Computed values

Compound & Space group & Theory & Result \\
\hline
Mg5Ir2AgIn2 & P4/mbm & DFT-r2SCAN & free-carrier plasma energy without interband screening 4.27 eV; unscreened plasma energy (minimum over polarisation directions) 3.12 eV; lowest plasmon energy 12.60 eV; plasmonic quality factor −ε$_1$/ε$_2$ at 633 nm 0.47; solar-weighted absorptance of an optically thick sample 34 %; luminous transmittance of a 10 nm thick film 25 % \\
La4Bi2SbN2 & C2/m & r²SCAN+rVV10 & free-carrier plasma energy without interband screening 2.33 eV; unscreened plasma energy (minimum over polarisation directions) 0.23 eV; lowest plasmon energy 12.18 eV; solar-weighted absorptance of an optically thick sample 57 %; luminous transmittance of a 10 nm thick film 42 %; hyperbolic window width 0.54 eV \\
BaSrCuTe$_3$ & Cmcm & r²SCAN+rVV10 & free-carrier plasma energy without interband screening 1.71 eV; unscreened plasma energy (minimum over polarisation directions) 0.91 eV; lowest plasmon energy 12.43 eV; solar-weighted absorptance of an optically thick sample 73 %; luminous transmittance of a 10 nm thick film 88 %; hyperbolic window width 0.00 eV \\
Y$_4$GeSe$_2$S & P2/m & DFT-r2SCAN & free-carrier plasma energy without interband screening 4.17 eV; unscreened plasma energy (minimum over polarisation directions) 3.71 eV; lowest plasmon energy 16.71 eV; solar-weighted absorptance of an optically thick sample 56 %; luminous transmittance of a 10 nm thick film 55 %; hyperbolic window width 0.00 eV \\
Y$_2$CoPtAl$_4$ & Amm2 & DFT-r2SCAN & free-carrier plasma energy without interband screening 3.73 eV; unscreened plasma energy (minimum over polarisation directions) 3.03 eV; lowest plasmon energy 15.38 eV; plasmonic quality factor −ε$_1$/ε$_2$ at 633 nm 0.02; solar-weighted absorptance of an optically thick sample 45 %; luminous transmittance of a 10 nm thick film 25 % \\
Ti$_2$NiAs$_2$ & P6$_3$/mmc & DFT-r2SCAN & free-carrier plasma energy without interband screening 1.94 eV; lowest plasmon energy 19.25 eV; solar-weighted absorptance of an optically thick sample 46 %; luminous transmittance of a 10 nm thick film 24 %; hyperbolic window width 0.00 eV; mean ε2 over 800–2500 nm (interband only, no Drude term) 39 \\
Mg$_6$AuGa & I4/mmm & DFT-r2SCAN & free-carrier plasma energy without interband screening 6.59 eV; unscreened plasma energy (minimum over polarisation directions) 5.07 eV; lowest plasmon energy 11.64 eV; plasmonic quality factor −ε$_1$/ε$_2$ at 633 nm 1.9; solar-weighted absorptance of an optically thick sample 16 %; luminous transmittance of a 10 nm thick film 20 % \\
Re$_3$Tc & P6$_3$/mmc & DFT-r2SCAN & free-carrier plasma energy without interband screening 7.40 eV; unscreened plasma energy (minimum over polarisation directions) 6.88 eV; solar-weighted absorptance of an optically thick sample 33 %; luminous transmittance of a 10 nm thick film 16 %; hyperbolic window width 0.00 eV; mean ε2 over 800–2500 nm (interband only, no Drude term) 41 \\